HSE06 hybrid DFT run on 4H-SiC (space group P63mc), Cu on Si's site, on the hexagonal site of Si, net spin 2 μB at charge +1 and 3 μB at charge 0 (remark: the spin is unsure; such barriers missed their lab check, and real ones can be far lower) finished: classical barrier for hole capture at charge state 0 (configuration-coordinate diagram) = 0.02 eV, ΔEb for h⁺ capture (Marcus), initial charge state 0 = 0.02 eV
r2SCAN meta-GGA run on amorphous InGaZnO4 cooled from the melt at 3 K/ps, O atom (bonded to 2 Ga and 1 Zn; 2.60 Å from the defect) at interstitial H (charge -1; as H on metal; nearest metals Ga at 1.7 Å, Zn at 1.8 Å, Ga at 2.5 Å, In at 2.9 Å and In at 3.2 Å) (remark: not checked against measurements; a learned potential made the glass; usually not the lowest form at this charge; without the cell's charged background, about 0.2 eV higher per unit of positive charge; with the core hole its sign may differ) finished: initial-state O 1s core-level shift (CLS) from the mean O binding energy in the defect-free film = -0.30 eV, O 1s BE shift (initial state only, same atom, defective minus pristine) = -0.33 eV
B3LYP-D4/C-PCM with no outer waters run on [Y(H2O)8]³⁺ dissolved in water, square antiprismatic, singlet finished: length of the O–H bond to the most positive H atom = 0.971 Å, zero-point vibrational energy = 503.0 kJ mol⁻¹, yttrium coordination number (CN) = 8
scalar-relativistic LDA run on isolated neutral Mn–Bi diatomic system, lowest electronic state found, head-on collision, by centre-of-mass energy (remark: not checked against measurements) finished: classical turning point at 300 eV = 0.900 Å, classical turning point at 1000 eV = 0.661 Å, classical turning point at 3000 eV = 0.4793 Å
PBE0-D3(BJ)/SMD//B3LYP-D4 run on Si-Si oxidation in the SiH2(SiH3)-SiH3 silicon cluster model by HOCl(aq), 3 further explicit waters, etchant at 1 mol/L, one-step oxidation (remark: this method missed its lab check) finished: activation free energy at 25 °C (largest rise from the reactants or any earlier minimum) = 96.9 kJ mol⁻¹, log10 of the pseudo-first-order Eyring rate constant per bond in s⁻¹ at 25 °C and 1 mol/L etchant = -4.2
PBEsol ΔSCF on r2SCAN+rVV10 geometries run on bare, unpassivated (110) RuAl, surface Ru atom (bonded to H, 6 Al and 4 Ru; level with the adsorbate-free surface's top heavy atom) beside reacted HCl (split into Cl (on Al and Ru) and H (on Ru)), coverage 1.00 per nm² (remark: its lab check passed, but had no case like this; other products may be lower) finished: EB(Ru 3d5/2) − EB(substrate Ru 3d5/2) = -0.07 eV
ωB97X-D3(BJ) run on gaseous AlMe2(NHtBu)⁻, doublet, anion of: (tert-butylamido)dimethylaluminium (remark: the ion is at best metastable) finished: r(Al-C) (center to ligand) = 2.006 Å, distance between Al and N = 1.859 Å, θ(C–Al–C) = 112 deg, min ∠C-Al-N = 105 deg, maximum bond angle θ(C-Al-N) = 114 deg
r2SCAN+rVV10 run on hydroxylated monoclinic ZrO2(-111), with 4.5 bridging OH per nm², surface Zr atom (bonded to 6 O, and to O of the adsorbate; 1.7 Å below the adsorbate-free surface's top heavy atom) beside reacted acetic acid (split into C2H3O2 (on Zr) and H (on O)), coverage 0.75 per nm² (remark: other products may be lower) finished: smallest bond length d(Zr–O) = 2.09 Å, longest Zr-O bond distance = 2.28 Å, interatomic distance of the Zr-O bond (substrate to adsorbate) = 2.18 Å
PBE0-D3(BJ)//ωB97X-D3(BJ) run on gas-phase dissociation AlMe2(iBu) → AlMe(iBu) + CH3 (remark: not checked against measurements) finished: BDE at 0 K = 3.36 eV
r2SCAN meta-GGA run on Co interstitial in a-InGaZnO4, charge +2, Fermi level at mid-gap, mean over cells' lowest sites (remark: not checked against measurements; a learned potential made the glass) finished: insertion energy relative to bulk Co = -1.66 eV, solution energy relative to a free cobalt atom = -6.29 eV
optB88-vdW on rev-vdW-DF2 geometries run on (-111) face of bare monoclinic HfO2, ordered monolayer of the thiol C8H18S (R-SH → RS* + H*, R = octyl, H* on a surface anion), 2.29 molecules per nm², 1 per cell (remark: not checked against measurements) finished: SAM formation energy per molecule vs the unfunctionalized surface and gas-phase precursor (negative if exothermic) = -2.45 eV
r2SCAN+rVV10//rev-vdW-DF2 run on F atom transfer from adsorbed SiClF3 to the Si-terminated C54-TiSi2(111) surface, leaving SiClF2* (remark: not checked against measurements) finished: reaction energy at infinite separation of the adsorbed species = -0.06 eV
PBE0-D3(BJ)//ωB97X-D3(BJ) run on the gas-phase dissociative electron attachment e⁻ + MoO2ClI → MoOClI⁻ + O (remark: not checked against measurements) finished: thermodynamic threshold (T = 0 K) = 3.74 eV
HSE06 ΔSCF on r2SCAN geometries run on diamond cubic Si (space group Fd-3m), fluorine at an interstitial site next to substitutional boron, charge 0, atom: Si with 1 F at 1.77 Å, 1 B at 2.01 Å and 2 Si at 2.37 Å, 1.8 Å from the defect (remark: such values missed their lab check; one k-point can split like atoms by about 0.3 eV; the frozen core may make Si's shifts 10 to 20% too large) finished: Si 2p core-level shift relative to the perfect crystal = 1.27 eV
r2SCAN meta-GGA run on amorphous In-Zn oxide (In:Zn = 1:5), In atom (bonded to 4 O; to 5 O without the defect; 2.13 Å from the defect) at an O vacancy (charge +2; the missing O was bonded to 3 In; nearest metals In at 2.1 Å, In at 2.3 Å, In at 2.9 Å, Zn at 2.9 Å and Zn at 3.1 Å) (remark: such values missed their lab check, which had only other elements; a learned potential made the glass; includes a lasting rearrangement of the glass) finished: C_Q (e²qQ/h) of ¹¹⁵In = -277 MHz, asymmetry parameter η of the electric field gradient tensor = 0.54
HSE06 hybrid DFT run on a Ga vacancy with added H near the interface of amorphous SiO2 on amorphous InGaZnO4 (model 2), 2.4 Å into the amorphous InGaZnO4 from interface 1 (remark: one site in one model) finished: total spin magnetic moment (q = +2) = 2 μ_B, minimum bond length at the H atom (H–O bond), charge state +2 = 0.981 Å, IAO partial charge on H (charge state +2) = 0.39 e, largest atomic Hirshfeld spin population, on O, charge state +2 = 1.00 μ_B
HSE06 (partly with r2SCAN force constants) + T-matrix and Boltzmann transport run on zinc blende InAs, chlorine replacing arsenic, charge +2, no free-carrier scattering, 1e20 defects/cm³, 300 K, relaxation-time approximation (remark: the same calculation in r2SCAN missed its lab check on dopants that give free carriers; the defect's scattering is probably a little low) finished: ν at 50% cumulative κL = 0.78 THz, phonon mean-free-path threshold below which 50% of heat conduction occurs = 330 nm
HISS run on V_O–2F complex near the interface of a-HfO2 on a-InGaZn4O7, 1.8 Å into the amorphous HfO2 from interface 1 (remark: one site in one model; shallow levels aren't counted) finished: stable defect charge from VBM to CBM of amorphous InGaZn4O7 = 0.00 e
HSE06-D3(BJ)//r2SCAN+rVV10 run on NH2/NH-terminated amorphous Si3N4 (4.3 NH2/nm², 4.3 NH/nm²), reaction [C5H7O2]* + WF6 → F* + [C5H7O2]WF5 at a full inhibitor layer of acetylacetone (enol) (bound by Hacac + NH2* → C5H7O2* + NH3; 3.4 per nm²), 1.16 nm² cell (remark: not checked against measurements; a higher saddle may lie on the way; an unconfirmed saddle; its edge-sharing tetrahedra may be unusually reactive; one patch of a glass that a learned potential made; the slab has a lower form) finished: energy of the transition state with respect to the separated reactants = 3.06 eV, activation barrier relative to the adsorbed state = 3.40 eV
ωB97M-V/SMD//B3LYP-D4 run on the aqueous cleavage of the Si-O bond of Si(CH=CH2)(OH)2-OSiH3 (a cluster model of a low-k film or a silane's monolayer) by water (helped by H3PO4), 3 further explicit waters, etchant at 1 mol/L, an alternative to the lowest path found, direct path with no adduct (remark: this method missed its lab check) finished: activation free energy at 25 °C (largest rise from the reactants or any earlier minimum) = 94.5 kJ mol⁻¹
harmonic transition-state theory on r2SCAN+rVV10//rev-vdW-DF2 run on reaction Rh(acac)(CO)2* + O* → Rh(CH3C(O)CHC(CH2)O)(CO)2* + OH* on Rh(111) precovered with 7.6 O per nm², 1.57 nm² cell, acac: acetylacetonate (remark: the same calculation in rev-vdW-DF2 missed its lab check on clean surfaces' barriers; the layer rearranges into a higher form than its reference, and a lower one may exist; the search may have missed a lower arrangement of the layer; the slab's lower magnetic state isn't used; may be too fast, as any rise to the separated fragments isn't counted) finished: log10 of the forward rate coefficient in s⁻¹ per surface site at 200 °C, for unit coverages of the reactants = 4.2, log10 of the forward rate coefficient in s⁻¹ per surface site at 300 °C, for unit coverages of the reactants = 5.6, log10 of the forward rate coefficient in s⁻¹ per surface site at 400 °C, for unit coverages of the reactants = 6.6
r2SCAN+rVV10 run on (100)-(2×1) Si0.5Ge0.5 with a single H on each dimer atom, after trading 6.5 H per nm² for Cl, removal of one surface atom as GeCl4(g), 1.23 nm² cell (remark: not checked against measurements; an upper bound; one random arrangement of the alloy) finished: energy required for removal at the least strongly held site found, any ligands being taken from the surface = 7.02 eV
r2SCAN-D4//ωB97X-D3(BJ) run on encounter complex of Co(CO)2(NO) and HI en route to the oxidative-addition product CoHI(CO)2(NO) in the gas phase, singlet (remark: not checked against measurements; spin-contaminated) finished: ΔH(298 K) relative to separated reactants = -68.0 kJ mol⁻¹
RPBE//rev-vdW-DF2 run on the reaction Al(CH3CH(CH2)CH3)3Cl* + ScCl2* → Al(CH3CH(CH2)CH3)2Cl* + Sc(CH3CH(CH2)CH3)Cl2* on Al/Sc-terminated Al3Sc(111) (remark: this method puts whole depositions too far uphill) finished: reaction energy at infinite separation of the adsorbed species = -0.70 eV